First-principles data

We ran PBE+D3(BJ) on In2SeS in P3m1 (at 4.5 GPa) (remark: without LO-TO splitting) and found that its highest phonon wavenumber at q = 0 (without LO–TO splitting) is 300 cm⁻¹.
When InAlO₃ in R3c, #161 is calculated with PBE+D3 (remark: doubtful: it includes the strain energy of another functional's geometry), the formation energy from the elements is -2.29 eV/atom.
We ran HSE06@PBE on a nanosheet of Mg₂H₂O₃ and found that its calculated bandgap energy is 4.23 eV.
We ran PBEsol on Hf₃Mo₂WC₃N₃ in P31m, #157 and found that its lattice parameter a is 5.144 angstrom, its c lattice constant is 5.736 angstrom, its calculated density is 12.50 g/cc, its mean nearest-neighbour distance is 2.196 angstrom, its shortest bond length from W to its first coordination sphere is 2.152 angstrom and its maximum distance from W to its first-shell neighbors is 2.179 angstrom.
When ScY in R-3m, #166 is calculated with r²SCAN, the calculated bandgap energy is 0.00 eV.
When CoNi₂Cu in R3m, #160 is calculated with MACE-MPA-0 (machine-learned potential), the isotropic shear modulus μ (Hill approximation) is 85.26 GPa, the Hill-averaged Young's modulus is 222.2 GPa, the C11 is 337.7 GPa, the C12 is 136.3 GPa, the C13 is 99.87 GPa and the C33 is 344.9 GPa.
We ran rev-vdW-DF2 on silica (SiO₂) in I4₁/amd, #141 and found that its hole effective mass (harmonic mean over directions) is 2.491 mₑ.
We ran TPSS on RuCo in P2/m, #10 and found that its calculated bandgap energy is 0.00 eV.
When a nanosheet of BiSbSTe₂ is calculated with r²SCAN (remark: without LO-TO splitting), the highest phonon wavenumber at q = 0 (without LO–TO splitting) is 230 cm⁻¹.
When WMo₃S₄Te₄ in P3m1, #156 is calculated with PW91, the calculated bandgap energy is 0.00 eV.
When Al₄Se₃S in Cm, #8 is calculated with r2SCAN+D3(BJ), the hole effective mass (harmonic mean over directions) is 0.553 mₑ.
When PdNiGe2 in Pmn21 (-1.2% biaxial strain in the (001) plane) is calculated with PBEsol, the lattice parameter a is 3.476 angstrom, the cell parameter along the b axis is 5.470 angstrom, the c lattice constant is 6.067 angstrom, the calculated density is 8.935 g/cc, the mean nearest-neighbour distance is 2.402 angstrom and the shortest bond length from Ge to its first coordination sphere is 2.391 angstrom.
When Fe₃Co₄Pt in Cmmm, #65 (-2.4% uniaxial strain along [001]) is calculated with MACE-MPA-0 (machine-learned potential), the volume is 12.2 Å^3/atom.
When Cd₄Te₃Se in P-43m, #215 (+1.5% biaxial strain in the (111) plane) is calculated with PET-OMAD-S (machine-learned potential), the E_strained − E_unstrained is 3.269 meV atom⁻¹ and the mean in-plane stress σ_∥ (positive = tensile) is 1.068 GPa.
When NbVN₂ in Pmm2, #25 (+1.6% biaxial strain in the (001) plane, other dimensions held) is calculated with r²SCAN, the wavenumber of the lowest-lying optical phonon at the Brillouin zone centre (negative if imaginary) is 254.7 cm⁻¹.
When AlYO₃ in P3m1, #156 is calculated with MACE-MPA-0 (machine-learned potential) (remark: doubtful: it relaxed to a cell whose proportions differ from the given one's by over 8%; without LO-TO splitting), the highest phonon wavenumber at q = 0 (without LO–TO splitting) is 746 cm⁻¹.